Calculated properties

the magnesium zinc oxide MgZn5O6 in C222, No. 21 (uniaxially strained by +3% along [001]) was studied in GGA-PBEsol, where its longest distance from Mg to its first shell of neighbours equals 1.970 Å and its mean transverse strain equals -1.288 %.